DFT results

Formula	Space group	System	Theory	Result
SeS	P2₁2₁2₁	As_S center (site 2 of 2), 1-in-16 replacement	optB88-vdW	net spin moment of the cell 1 μB; largest spin moment on one atom 0.233 μB
weberite-type Ca₂Sb₂O₇	-	Sn_Sb center (site 1 of 2), 1-in-8 replacement	r2SCAN	net spin moment of the cell 1 μB; largest spin moment on one atom 0.271 μB
Au2Cu4Sn3Bi3	P3m1	Pt substituting for Au (next to 6 Bi and 2 Cu), 1 in 6	r2SCAN	density of states within about 0.4 eV of the Fermi level 0.405 states/eV per atom
Zn₅Cd₂BeTe₈	R3m	V_Te× center (site 6 of 8), 48-atom host supercell, chemical potentials taken from the elemental phases	r2SCAN	formation energy 3.44 eV
AlB2-type YB₂	-	Ti_Y center, 1-in-8 replacement	MACE-MPA-0 (machine-learned potential)	substitution energy -0.42 eV
PtNb₂	I4/mcm	(101) slab, 6.0 Å thick film	PBEsol	surface energy 2.57 J/m2
Nb₃AsP₂	Fdd2	(010) slab, 10.7 Å thick film	r2SCAN	calculated band gap 0.00 eV
Sc₂YN₃	P2₁/m	-	HSE06	volume 12.4 Å³/atom